{"formula": "Li4NCl", "sg": "R-3m, no. 166", "case": "+1% biaxial strain in the (0001) plane", "xc": "PBE0@PBE", "theoretical min. direct gap [eV]": 3.748}
{"formula": "V3InC2", "sg": "P63/mmc, no. 194", "xc": "r²SCAN", "E_f [eV/atom]": -0.54}
{"formula": "CsAg2I3", "sg": "Immm, no. 71", "xc": "M06-SX", "CBM effective mass [m_e]": 0.24}
{"formula": "La2GeSi", "sg": "Pmc21, no. 26", "xc": "rev-vdW-DF2", "E_f [eV/atom]": -0.81}
{"formula": "CuF3", "sg": "P6322, no. 182", "xc": "MACE-MPA-0 (machine-learned potential)", "remark": "without LO-TO splitting", "highest phonon wavenumber at q = 0 (without LO–TO splitting) [cm-1]": 415}
{"formula": "LaZrPd2Ge2", "sg": "P-3m1, no. 164", "case": "on the lattice of LaZrNi2Ge2", "xc": "optPBE-vdW", "electronic density of states near the Fermi level (within about 0.2 eV) [states/eV per atom]": 0.505}
{"formula": "Na3LaAc2Te6", "sg": "C2/m", "xc": "r²SCAN", "remark": "doubtful", "CBM effective mass [m_e]": 0.48}
{"formula": "Nb2CuAg3", "sg": "P-6m2", "xc": "r²SCAN", "theoretical electronic band gap [eV]": 0.00}
{"formula": "RbGaH4", "sg": "F-43m", "case": "+0.5% biaxial strain in the (111) plane", "xc": "r²SCAN", "remark": "without LO-TO splitting", "highest phonon wavenumber at q = 0 (without LO–TO splitting) [cm-1]": 1867}
{"formula": "CaO", "case": "+0.8% uniaxial strain along [110]", "measured": "unstrained CaO (Fm-3m): band gap 7.03 eV", "xc": "r²SCAN", "theoretical electronic band gap [eV]": 4.18}
{"formula": "MnGa4", "sg": "Im-3m, no. 229", "case": "at 8 GPa", "xc": "PBEsol", "net spin moment [μB/atom]": 0.00}
{"formula": "Al3N2As", "sg": "I-4m2, no. 119", "xc": "PBEsol", "remark": "doubtful", "ħω_p (directional average) [eV]": 2.006, "intraband plasma frequency ωp (E ∥ ab) [eV]": 2.326, "direction-averaged ρλ [10⁻¹⁶ Ω m²]": 52.05, "resistivity–mean free path product in the basal plane [10⁻¹⁶ Ω m²]": 39.28}
{"formula": "Rb2NaCaF6", "sg": "Fm-3m, no. 225", "xc": "r²SCAN", "E_f [eV/atom]": -2.97}
{"formula": "SnGeSi4", "sg": "P3m1, no. 156", "case": "+1.6% uniaxial strain along [0001], other dimensions held", "xc": "r²SCAN", "remark": "without LO-TO splitting", "highest phonon wavenumber at q = 0 (without LO–TO splitting) [cm-1]": 480}
{"formula": "BSi2P", "sg": "I-42d, no. 122", "case": "at 8 GPa", "xc": "vdW-DF3-opt1", "volume [Å^3/atom]": 14.4}
{"formula": "Si4C3Ge", "sg": "P-43m, no. 215", "case": "at 16 GPa", "xc": "r²SCAN", "electronic density of states near the Fermi level (within about 0.2 eV) [states/eV per atom]": 0.132}